- HgZn7SeTe7 (space group Pm): HSE06@PBE calculated bandgap 1.31 eV
- SiGeN2F2 (space group Cmmm): GW (G0W0 from PBE) calculated bandgap 3.19 eV
- BAlPSb (space group P3m1, No. 156): HSE06 calculated bandgap 1.31 eV
- NbCrAlC (space group P-6m2, No. 187), +1.6% biaxial strain in the (11-20) plane: optB88-vdW calculated bandgap 0.00 eV
- SnAs2CSe5 (space group P3m1, No. 156): HSE06 (remark: doubtful: the gap is so narrow that the bands may be crossed or inverted) calculated bandgap 0.12 eV
- PbMgS2 (space group P3m1, No. 156): HSE06@PBE calculated bandgap 1.83 eV
- B3Sb2As (space group Imm2), -0.75% biaxial strain in the (001) plane: HSE06+D3(BJ) calculated bandgap 1.26 eV
- NbMo2 (space group P-3m1, No. 164): rSCAN calculated bandgap 0.00 eV
- In4GaP5 (space group Imm2), -3.6% uniaxial strain along [001]: HSE06@PBE calculated bandgap 1.35 eV; vs experiment: unstrained Ga0.2In0.8P (alloy, F-43m): band gap 1.54 eV (single crystal, 300 K, direct, absorption)
- CdSiPSb (space group R3m): PBEsol calculated bandgap 0.00 eV
- TiTa2Nb2N5 (space group R-3m, No. 166): PBEsol calculated bandgap 0.00 eV
- ordered Zr0.25Ti0.75O2 (space group Cm, No. 8), at 20 GPa: rVV10 calculated bandgap 2.33 eV
- RbBr2I (space group P4/mmm): HSE06 calculated bandgap 1.63 eV
- Rb2ZnPtCl6 (space group P-3m1, No. 164): HSE06 (remark: doubtful: a missing or small moment may come from starting with too little spin, or none) calculated bandgap 0.00 eV
- Al8As7Bi (space group Pmm2): PBEsol calculated bandgap 0.50 eV
- MgZn2S2Se (space group P3m1), -1.5% biaxial strain in the (0001) plane: revPBE calculated bandgap 1.64 eV